Formula & Symmetry & System & Method & Remark & Calculated bandgap energy [eV] \\
\hline
C2ZnN2 & I-42d, No. 122 & - & r2SCAN+D3(BJ) & - & 5.88 \\
scandium oxyiodide (ScOI) & C2/m, No. 12 & -2% biaxial strain in the (100) plane & r2SCANh & - & 2.92 \\
SnReF6 & R-3, No. 148 & on the lattice of PbReF6 & LDA & - & 0.89 \\
In7GaP2As6 & Pmm2, No. 25 & - & HSE06 & - & 0.64 \\
Ta2VO6 & P42/mnm, No. 136 & +3% biaxial strain in the (001) plane, other dimensions held & r2SCANh & not the ground state & 1.26 \\
FeCo2Pd & P3m1, No. 156 & - & HSEsol & - & 0.00 \\
AuSe2Br6 & P-1 & at 4 GPa & r2SCAN+D4 & - & 0.00 \\
YInPb2O7 & Imma, No. 74 & - & evGW0@r2SCAN & - & 1.18 \\
Pb2SnZnS4 & Pm, No. 6 & at 8 GPa & r2SCANh & - & 1.07 \\
CSe2 & P-3m1 & - & LDA & - & 0.00 \\
W2SSeTe2 & P3m1 & - & BEEF-vdW & - & 0.73 \\
Ge2N2O & Cmc21 & -1.5% uniaxial strain along [100] & r2SCAN & - & 3.41 \\